First-principles data

CCSD(T)//ωB97X-D3(BJ) predicts that the gas-phase electron-impact dissociative ionization e + TaH₂ → TaH⁺ + H + 2e (remark: not checked against measurements; a ground state's spin is unsure) has a thermochemical threshold Eth(0 K) of 10.01 eV. HSE06 on r2SCAN geometries predicts that a Zn atom (bonded to 4 O at 1.91 to 1.99 Å) in amorphous phase of InGaZnO₄ (270 K/ps quench) (defect-free, quenched sample 2) (remark: such values missed their lab check; a learned potential made the glass) has an electric quadrupole interaction constant C_Q(⁶⁷Zn) of 25.2 MHz. r2SCAN+rVV10 gives a top Hf atom (originally bonded to 5 F and 1 O) carrying 4 NMe2 (the surface has 4 F fewer) on a-HfO₂ surface, F surface density 6.7 nm⁻² (1.19 nm² cell) (remark: a state may be metastable; one patch of a glass that a learned potential made; the surface is metastable, as it has a lower form) a Hf Bader charge of 2.55 e, a total Bader charge on the ligands of -2.32 e, an outward relaxation of the Hf atom of 1.15 Å, a length of the shortest bond between Hf and a surface atom of 2.12 Å and a no. of Hf-surface bonds left of 2. RPBE//r2SCAN+rVV10 gives the reaction OH(surface) + 1/2 Cl2(g) → Cl(surface) + 1/2 O2(g) + 1/2 H2(g) on Cl-substituted GaN(0001) (1.0 OH replaced per nm², top Ga initially 75% OH-capped and 25% H₂O-capped) (1.05 nm² cell) (remark: not checked against measurements; the polar slab has an unscreened field; the starting surface has a lower form) an average reaction energy from zero to this coverage of 0.98 eV. r2SCAN-D4//PBE0-D3(BJ) predicts that the gas-phase reaction CrF → Cr + F has a reaction enthalpy for bond cleavage at 298 K of 483.4 kJ/mol. r2SCAN meta-GGA predicts that an O atom (bonded to 3 In; to 3 In and 1 Zn without the defect; 3.93 Å from the defect) at an O vacancy holding one H (charge +1; as H on metal; the missing O was bonded to 4 In; nearest metals In at 1.9 Å, In at 2.2 Å, In at 2.5 Å, Zn at 2.9 Å and In at 2.9 Å) in a-InZnO (In:Zn = 1:2) (remark: such values missed their lab check; a learned potential made the glass) has a nuclear quadrupole coupling constant C_Q of ¹⁷O of 2.89 MHz and an asymmetry parameter of the nuclear quadrupole interaction of 0.34. LAK on r2SCAN geometries predicts that an O atom (bonded to 1 In and 2 Ga; 3.01 Å from the defect) at an O vacancy holding one H (charge +1; as H on metal; the missing O was bonded to 1 In and 3 Ga; nearest metals Ga at 2.0 Å, In at 2.3 Å, Ga at 2.4 Å, Ga at 2.9 Å and In at 3.6 Å) in a-InGaO (In:Ga = 1:5) (remark: such values missed their lab check; a learned potential made the glass) has a nuclear quadrupole coupling constant C_Q of ¹⁷O of 5.04 MHz. harmonic transition-state theory on RPBE//rev-vdW-DF2 gives the reaction Mo(cyclo[CCHCHCHCHCH])* → Mo* + cyclo[CCHCHCHCHCH]* on Si-terminated hexagonal MoSi2(10-11) (remark: the saddle has no imaginary mode on a rigid slab) a 200 °C forward rate constant, log10(k/s⁻¹) of -0.6, a 300 °C forward rate constant, log10(k/s⁻¹) of 1.9, a 400 °C forward rate constant, log10(k/s⁻¹) of 3.7 and a 300 °C reverse rate constant per site at unit coverages, log10(k/s⁻¹) of 8.9. DFT (PBEsol) gives the band of the Si-O stretch of OH bonded to Si (the lower in wavenumber of 2 such; one mode per cell) at the reacting site after the step O-SiH2I* + H2O → O-SiH2(OH)* + HI (earlier: SiH2I2 binds at O-H and loses I as HI) on alpha-cristobalite SiO₂ (101) surface carrying 4.9 × 10¹⁴ single silanols/cm² (1.6 nm² cell) (remark: not checked against measurements; the product may have lower forms) a per-cell infrared absorption intensity for light polarized normal to the surface of 19 km/mol. scalar-relativistic LDA predicts that an isolated pair of neutral Sr and Hf atoms (lowest electronic state found, classical scattering by the repulsive part of the potential, by centre-of-mass energy) (remark: not checked against measurements) has a transport cross section at 100 eV of 5.03 Å², a transport cross section at 300 eV of 3.21 Å², a transport cross section at 1000 eV of 1.81 Å² and a transport cross section at 3000 eV of 1.00 Å². transition-state theory on ωB97M-V//r2SCAN+rVV10 (no better than guessing on published processes) gives the initial uptake of MoOF4 with no inhibitor on natively oxidised molybdenum (modelled by amorphous MoO₃ with 4.1 OH per square nanometre) against amorphous SiO₂ with 4.1 OH per square nanometre (precursor at 10 Pa) (remark: r2SCAN+rVV10 missed its lab check on sticking probabilities; first steps on ideal surfaces, not a film's selectivity; one patch of a glass that a learned potential made; the slab has a lower form; this approach missed its lab check on selectivity; uptake on oxidised Mo is rough) a decades of uptake selectivity, oxidised Mo over SiO₂, at 250 °C of -4.3, a decades of uptake selectivity, oxidised Mo over SiO₂, at 400 °C of -2.7 and a decades of uptake selectivity, oxidised Mo over SiO₂, at 550 °C of -1.8. r2SCAN meta-GGA predicts that Heusler GaTiNi₂ (r2SCAN structure) (remark: the lattice has imaginary phonons at 295 K in one or more functionals) has a resistivity–mean free path product, constant-λ approximation of 9.71 ×10⁻¹⁶ Ω m². optB88-vdW//rev-vdW-DF2 gives dissociation of adsorbed SiH₂CH₃ into adsorbed SiHCH₃ and an adsorbed H atom on Si-terminated MnP-type RhSi(011) (axes b < a < c) (remark: the same calculation in rev-vdW-DF2 missed its lab check) an activation barrier relative to the adsorbed reactant of 0.17 eV. rev-vdW-DF2//r2SCAN+rVV10 gives the etch step (*N)2SiF2 + HF(g) + NH3(g) → (*N)SiF3 + *NH + NH3(g) (HF breaking the Si-N back bond, with NH3 as the proton's relay; once the site has reacted with 1 HF; the site also has a dative bond to *NH2) on OH/NH-terminated β-Si₃N₄(0001) (6.0 OH/nm², 6.0 NH/nm²) (1.50 nm² cell) (remark: not checked against measurements; the surface is metastable, as it has a lower form) a relative energy of the separated products (separated reactants = 0) of -0.68 eV and a reaction energy from separated reactants to adsorbed products of -1.30 eV. ωB97X-D3(BJ) predicts that the reactant complex of the gas-phase protolysis Cu(Me-amd) + HCOOH → Cu(HCOO) + HMe-amd (singlet; HMe-amd: N,N'-dimethylacetamidine, Me-amd: N,N'-dimethylacetamidinate) has a length of the Cu–N bond that is cleaved in the reaction of 1.85 Å, a Cu-N Mayer bond order (bond broken by the reaction) of 0.78, a length of the H–O bond that is cleaved in the reaction of 0.98 Å, a H-O Mayer bond order (bond broken by the reaction) of 0.90, a distance between the Cu and O atoms that become bonded in the reaction of 1.93 Å and a copper-oxygen bond order from Mayer analysis for the bond that the reaction forms of 0.45. binary-encounter-Bethe (BEB) theory on Hartree-Fock orbitals with an ωB97M-V threshold predicts that gaseous SiMe2(NiPr2) (name: (diisopropylamido)dimethylsilicon) (remark: not checked against measurements) has a total electron-impact ionization cross section Q_ion(8 eV) of 0.459 Å², a total electron-impact ionization cross section Q_ion(10 eV) of 0.924 Å², a total electron-impact ionization cross section Q_ion(12 eV) of 1.52 Å², a total electron-impact ionization cross section Q_ion(15 eV) of 3.49 Å², a total electron-impact ionization cross section Q_ion(20 eV) of 9.45 Å² and a total electron-impact ionization cross section Q_ion(30 eV) of 18.3 Å². r2SCAN meta-GGA gives an interstitial O₂ molecule in amorphous In-Ga-Zn oxide (In:Ga:Zn = 2:1:1) (at a site beside a void where it rests at charge 0 as a triplet O2 molecule, with O bonded to no metal, and O bonded to no metal, Fermi level at the conduction band minimum, against O2 gas) (remark: a learned potential made the glass; not checked against measurements, and a related check on crystals missed; without dispersion; one site in one model) an E_form, charge state 0 of -0.17 eV and an E_form, charge state -1 of -0.32 eV. B2GP-PLYP-D3(BJ)//ωB97X-D3(BJ) predicts that gaseous PdCp(NH2)⁺ (doublet, cation of: amido(cyclopentadienyl)palladium) (remark: spin-contaminated) has an electronic energy of the quartet relative to the doublet of 0.51 eV. ωB97X-D3(BJ) gives gaseous Ir(cyclo[C(CH2CH2)CHCHCHCH])(chd) (chd: 1,3-cyclohexadiene) a magnitude of the dipole moment of 1.18 D. ωB97X-D3(BJ) predicts that gaseous YI⁻ (doublet, anion of: yttrium monoiodide) has an Y–I distance of 2.864 Å. DFT (PBEsol) predicts that Ruddlesden-Popper-type Ca₄Sn₃O₁₀ (stress-free, space group P21/c, the ideal Ruddlesden-Popper cell's axes a ≤ b, single domain at 0 K and fixed strain) (remark: the Ruddlesden-Popper cell can't hold tilts that may lower it) has a static relative permittivity along the a axis of 14.8, an εb(0) of 14.8 and an εc(0) of 16.6. r2SCAN+rVV10 gives the reaction [C4H9S]* + MoO2Cl2 → Cl* + [C4H9S]MoO2Cl at a full inhibitor layer of butanethiol (bound by BuSH → C4H9S* + H*; 5.1 per nm²) on bare C54 TiSi₂(001) surface (1.57 nm² cell) (remark: not checked against measurements; from a constrained structure, not a true saddle; the slab has a lower form; the true top may be higher) an apparent barrier (transition state vs. separated reactants) of 0.24 eV and an activation barrier relative to the adsorbed state of 0.93 eV. rev-vdW-DF2 gives the Mo(OH)Cl₄* fragmentation step giving MoCl₄* + OH* on an Mo(110) slab (remark: this method puts whole depositions too far uphill) a reaction energy relative to isolated adsorbed species, without coadsorbate interactions of -1.03 eV. r2SCAN+rVV10 predicts that a shorted capacitor of tetragonal (P4mm) PbTiO3 (001) between RuO2-ended SrRuO3(001) electrodes (25 cation planes thick, ending in PbO, cubic perovskite SrRuO3 strained to fit the film, abrupt single-domain model, planes counted from the interface that the polarization points away from) (remark: not checked against measurements) has a mean cation Bader charge q_Bader in cation plane 19 of 1.43 e, a mean cation Bader charge q_Bader in cation plane 20 of 2.30 e, a mean cation Bader charge q_Bader in cation plane 21 of 1.43 e, a mean cation Bader charge q_Bader in cation plane 22 of 2.30 e, a mean cation Bader charge q_Bader in cation plane 23 of 1.43 e and a mean cation Bader charge q_Bader in cation plane 24 of 2.29 e.